| Formula | Space group | System | Method | Remark | Result |
|---|---|---|---|---|---|
| hexagonal La₂O₃ | P-3m1, #164 | substitutional iron on the lanthanum site, total magnetic moment 7 μB for q = +2 and 6 μB for q = +1 | DFT-r2SCAN | the spin is unsure; from an extrapolated curve; such values missed their lab check | E(q = +2, Req of q = +1) − E(q = +2, Req of q = +2) 0.71 eV |
| monoclinic HfO₂ | P2₁/c, #14 | complex of substitutional carbon on the oxygen site and substitutional tin on the hafnium site, O site type: 4 × Hf at mean 2.20 Å, spin polarization 2 μB at q = 0 and 1 μB at q = -1, metastable minimum used for q = 0 | HISS | one charge is never the lowest (negative U); such values missed their lab check | E(q = 0, Req of q = -1) − E(q = 0, Req of q = 0) 1.07 eV; Huang–Rhys factor for lattice relaxation after the charge-state change -1 → 0, evaluated in charge state 0 29; effective phonon energy at charge 0, 0/-1 configuration coordinate 30 meV; E(q = -1, Req of q = 0) − E(q = -1, Req of q = -1) 1.09 eV; Huang–Rhys factor for lattice relaxation after the charge-state change 0 → -1, evaluated in charge state -1 29; effective phonon energy at charge -1, 0/-1 configuration coordinate 31 meV |
| rutile TiO2 | P42/mnm | Ir on Ti's site, net spin 2 μB at charge +1 and 1 μB at charge 0 | DD-r2SCAN | depends on the cell's size; such values missed their lab check | E(q = +1, Req of q = 0) − E(q = +1, Req of q = +1) 0.71 eV; Huang–Rhys factor for lattice relaxation after the charge-state change 0 → +1, evaluated in charge state +1 18; effective phonon energy at charge +1, +1/0 configuration coordinate 29 meV; E(q = 0, Req of q = +1) − E(q = 0, Req of q = 0) 0.68 eV; Huang–Rhys factor for lattice relaxation after the charge-state change +1 → 0, evaluated in charge state 0 18; effective phonon energy at charge 0, +1/0 configuration coordinate 29 meV |
| beta-Ga2O3 | C2/m | Se on O's site, on the O site with 3 Ga neighbours at a mean 1.91 Å, net spin 0 μB at charge +4 and 1 μB at charge +3, in a metastable form at charge +4 | DD-r2SCAN | it has rearranged away from the named sites; a lower electronic state was found; one charge is never the lowest (negative U); an unsure charge correction; such values missed their lab check | E(q = +4, Req of q = +3) − E(q = +4, Req of q = +4) 2.60 eV; Huang–Rhys factor for lattice relaxation after the charge-state change +3 → +4, evaluated in charge state +4 51; effective phonon energy at charge +4, +4/+3 configuration coordinate 49 meV; E(q = +3, Req of q = +4) − E(q = +3, Req of q = +3) 2.21 eV; Huang–Rhys factor for lattice relaxation after the charge-state change +4 → +3, evaluated in charge state +3 82; effective phonon energy at charge +3, +4/+3 configuration coordinate 24 meV |
| monoclinic O₂Zr | - | substitutional arsenic on the oxygen site, O site type: 3 × Zr at mean 2.09 Å, spin polarization 0 μB at q = +5 and 1 μB at q = +4, metastable minimum used for q = +4 | DD-r2SCAN | it has rearranged away from the named sites; one charge is never the lowest (negative U); such values missed their lab check | E(q = +5, Req of q = +4) − E(q = +5, Req of q = +5) 1.12 eV; Huang–Rhys factor for lattice relaxation after the charge-state change +4 → +5, evaluated in charge state +5 28; effective phonon energy at charge +5, +5/+4 configuration coordinate 34 meV; E(q = +4, Req of q = +5) − E(q = +4, Req of q = +4) 0.97 eV; Huang–Rhys factor for lattice relaxation after the charge-state change +5 → +4, evaluated in charge state +4 27; effective phonon energy at charge +4, +5/+4 configuration coordinate 29 meV |
| AlN | - | complex of substitutional silicon on the aluminum site and an aluminum vacancy defect, total magnetic moment 2 μB for q = 0 and 1 μB for q = -1 | DFT-r2SCAN | such values missed their lab check | E(q = 0, Req of q = -1) − E(q = 0, Req of q = 0) 0.53 eV; Huang–Rhys factor for lattice relaxation after the charge-state change -1 → 0, evaluated in charge state 0 8.1; effective phonon energy at charge 0, 0/-1 configuration coordinate 53 meV; E(q = -1, Req of q = 0) − E(q = -1, Req of q = -1) 0.51 eV; Huang–Rhys factor for lattice relaxation after the charge-state change 0 → -1, evaluated in charge state -1 7.2; effective phonon energy at charge -1, 0/-1 configuration coordinate 58 meV |
| AsGa | - | titanium interstitial defect, total magnetic moment 2 μB for q = +2 and 3 μB for q = +1 | HISS | such values missed their lab check | E(q = +2, Req of q = +1) − E(q = +2, Req of q = +2) 0.12 eV; Huang–Rhys factor for lattice relaxation after the charge-state change +1 → +2, evaluated in charge state +2 6.1; effective phonon energy at charge +2, +2/+1 configuration coordinate 19 meV; E(q = +1, Req of q = +2) − E(q = +1, Req of q = +1) 0.12 eV; Huang–Rhys factor for lattice relaxation after the charge-state change +2 → +1, evaluated in charge state +1 5.9; effective phonon energy at charge +1, +2/+1 configuration coordinate 20 meV |
| HfZrO4 | Pc | S on O's site, on the O site with 2 Hf + 2 Zr neighbours at a mean 2.19 Å, net spin 1 μB at charge +5 and 0 μB at charge +4, in a metastable form at charge +4 | DD-r2SCAN | it has rearranged away from the named sites; one charge is never the lowest (negative U); an unsure charge correction; a lower structure may be missing; such values missed their lab check | E(q = +5, Req of q = +4) − E(q = +5, Req of q = +5) 1.58 eV; E(q = +4, Req of q = +5) − E(q = +4, Req of q = +4) 2.38 eV |
| Si | - | substitutional technetium, total magnetic moment 2 μB for q = +1 and 1 μB for q = 0 | DFT-r2SCAN | one charge would lose its carrier to a band; such values missed their lab check | E(q = +1, Req of q = 0) − E(q = +1, Req of q = +1) 0.06 eV; Huang–Rhys factor for lattice relaxation after the charge-state change 0 → +1, evaluated in charge state +1 1.6; effective phonon energy at charge +1, +1/0 configuration coordinate 34 meV; E(q = 0, Req of q = +1) − E(q = 0, Req of q = 0) 0.06 eV; Huang–Rhys factor for lattice relaxation after the charge-state change +1 → 0, evaluated in charge state 0 1.7; effective phonon energy at charge 0, +1/0 configuration coordinate 36 meV |
| sinoite (N₂OSi₂) | - | substitutional phosphorus on the silicon site, total magnetic moment 0 μB for q = +1 and 1 μB for q = 0 | DD-r2SCAN | one charge is never the lowest (negative U); from an extrapolated curve; such values missed their lab check | E(q = 0, Req of q = +1) − E(q = 0, Req of q = 0) 2.55 eV; Huang–Rhys factor for lattice relaxation after the charge-state change +1 → 0, evaluated in charge state 0 47 |
| bixbyite In₂O₃ | - | substitutional selenium on the oxygen site, spin-polarized, total moment 1 μB at charge state +3 and 0 μB at charge state +2, not the lowest-energy structure but a metastable one at charge state +2 | DD-r2SCAN | it has rearranged away from the named sites; one charge is never the lowest (negative U); such values missed their lab check | E(q = +3, Req of q = +2) − E(q = +3, Req of q = +3) 1.12 eV; Huang–Rhys factor for lattice relaxation after the charge-state change +2 → +3, evaluated in charge state +3 58; effective phonon energy at charge +3, +3/+2 configuration coordinate 17 meV; E(q = +2, Req of q = +3) − E(q = +2, Req of q = +2) 1.37 eV; Huang–Rhys factor for lattice relaxation after the charge-state change +3 → +2, evaluated in charge state +2 69; effective phonon energy at charge +2, +3/+2 configuration coordinate 18 meV |
| wurtzite GaN | P63mc | Fe on Ga's site next to a vacancy of N, net spin 5 μB at charge +1 and 4 μB at charge 0 | DFT-r2SCAN | such values missed their lab check | E(q = +1, Req of q = 0) − E(q = +1, Req of q = +1) 0.55 eV; Huang–Rhys factor for lattice relaxation after the charge-state change 0 → +1, evaluated in charge state +1 17; effective phonon energy at charge +1, +1/0 configuration coordinate 27 meV; E(q = 0, Req of q = +1) − E(q = 0, Req of q = 0) 0.51 eV; Huang–Rhys factor for lattice relaxation after the charge-state change +1 → 0, evaluated in charge state 0 15; effective phonon energy at charge 0, +1/0 configuration coordinate 26 meV |